DFT results

crystal; symmetry; system; theory; remark; result
chalcopyrite AgInTe2; -; Fe_{Ag} center, 1 in 8; r²SCAN; -; "cell parameter a 6.488 Å; unit cell dimension c 12.85 Å; average bond length at the dopant site (4 nearest neighbors) 2.648 Å; ΔV_atom/V_atom -0.890 %"
Rb2Te5; C2/m; -; rMS-RPBEl; -; calculated direct band gap 0.897 eV
Al8CuRh2; C2/m; -; GGA-PBEsol; -; Debye temperature (elastic) 446.0 K
Ge2IrTi6; P-62m; neutral O_{i} center, 27-atom cell; r²SCAN; -; electronic density of states near the Fermi level (within about 0.4 eV) 0.853 states/eV per atom
HfTe6Ti2Zr; Pm; -; r²SCAN; -; cell volume per atom 27.1 A^3/atom
Au8Mg2Pd(001); C2/m; 12.4 Å film; r²SCAN; -; work function 4.75 eV
AgInLaMg(110); F-43m; 5.1 Å film; GGA-PBEsol; -; surface energy per unit area 0.89 J/m2
AlGa3N2P2; P1; neutral V_{P} center (site 4 of 4), 32-atom cell, from the pure elements; HSE; doubtful: it includes the strain energy of another functional's geometry; formation energy 2.57 eV
LaN6Y5; C2/m; -; TASK; doubtful; electron effective mass m* 0.27 m_e
LaCu2P2; I4/mmm; (100) surface, 11.6 Å film; HSE; doubtful: it includes the strain energy of another functional's geometry; surface energy per unit area 1.16 J/m2
Al4Ir2NiRh; P4mm; neutral Ni_{Ir} center (8-fold site), 32-atom cell, from the pure elements; MACE-MPA-0 (machine-learned potential); -; formation energy 0.74 eV
Co2NiSi2Ti(010); P21/m; 3.6 Å film; GGA-PBEsol; -; calculated VBM–CBM gap 0.00 eV
Cd8Hg2S3Se6Te; Pm; -; PET-OMAD-S+D3(BJ) (machine-learned potential); -; "maximum phonon frequency at Γ (simulation cell) 289.0 cm-1; energy of mixing ΔE_mix (reference states: Cd4HgS2Se3 and Cd4HgTe2Se3, both in space group R3m) 1.457 meV atom⁻¹"
F5GaPb; C2/c; -; GGA-PBEsol; -; mean interatomic distance between lead and its 7 nearest neighbouring atoms 2.490 Å
PdPtSe4; C2/m; -; LDA; -; electronic density of states near the Fermi level (within about 0.2 eV) 0.372 states/eV per atom
Y3Sb2Se; P-3m1; (11-20) surface, 4.2 Å film; HISS+SOC; -; calculated VBM–CBM gap 0.00 eV
hcp Ru; -; Ag_{Ru} center, 6.25% Ag; LDA (VWN); -; electronic density of states near the Fermi level (within about 0.4 eV) 0.933 states/eV per atom
Ge3SSeTe; Cm; -; GGA-PBEsol; -; "calculated widest band gap in the vicinity of the Fermi level 0.240 eV; calculated highest occupied to lowest unoccupied eigenvalue gap 0.240 eV"
AlB7N4P4; Cm; sheet, 1 layer; r²SCAN+D3(BJ); -; "avg. NN distance rNN 1.618 Å; geometric thickness (center to center of the outermost atoms) 10.66 Å; cell parameter a 2.613 Å; b 5.026 Å"
Al2As2GaP(001); Immm; 22.7 Å film; r²SCAN+D3(BJ); doubtful: it includes the strain energy of another functional's geometry; surface energy per unit area 0.92 J/m2
Ge4Hf2Ta4TiV; Amm2; -; PET-MAD-S 1.6 (machine-learned potential); doubtful: the cell and its end members may not have kept one structure; energy of mixing ΔE_mix (reference states: HfTiTa2Ge2 and HfVTa2Ge2, both in space group I4mm) -1.573 meV atom⁻¹
C7Hf5NbTi; Cm; neutral V_{C} center (site 5 of 7), 42-atom cell, from the pure elements; PET-MAD-S 1.6 (machine-learned potential); -; formation energy 1.44 eV
CdPbSnTe3(010); Imm2; 9.4 Å film; HSE; -; E_vac − E_VBM 4.53 eV
Br3SbSr3; Pm-3m; Sn_{Sb} center, 1 in 4; r²SCAN; -; "M_tot per cell 0.997 Bohr magnetons; largest atomic spin magnetic moment 0.253 Bohr magnetons"